With PBEsol, we obtain for the band of the skeletal bend at N bonded to two C and Hf (mixed with the skeletal bend at Hf bonded to five N; 3 modes per cell) at the reacting site after the step N-H* + Hf(NEtMe)4 → N-Hf(NEtMe)3* + HNEtMe on fully passivated Si(100)-2×1 with one NH2 on each dimer atom along one side of the row and one H on each along the other (cell covering 1.2 square nanometres) (remark: not checked against measurements; the product may have lower forms; rough, from few k-points) an infrared intensity per cell, sum of the two in-plane polarizations of 31 km/mol.